Simulation summary

We ran r²SCAN+rVV10 on Sr2TiO4 in the Ruddlesden-Popper structure ((001) film at -3% biaxial strain, space group Cmce) (remark: not checked against measurements) and found that its effective number of neighbours coordinating titanium is 5.8, its maximum titanium offset with respect to its site in the ideal structure is 0.00 Å and its maximum oxygen offset with respect to its site in the ideal structure is 0.17 Å.

We ran r²SCAN+rVV10 on Ti-doped monoclinic Hf0.5Zr0.5O2 (P21/c) with 6.25% of cation sites substituted (on a (111) polar-phase template at -2% epitaxial strain, in its own energetically favored orientation, one Hf15Zr15Ti2O64 quasirandom configuration) (remark: the monoclinic phase is strongly distorted) and found that its effective number of nearest neighbors of Ti is 5.2, its mean bond distance of Ti to its bonded neighbours is 1.953 Å, its effective number of nearest neighbors of Hf is 6.4, its mean bond distance of Hf to its bonded neighbours is 2.110 Å, its effective number of nearest neighbors of Zr is 6.3 and its mean bond distance of Zr to its bonded neighbours is 2.117 Å.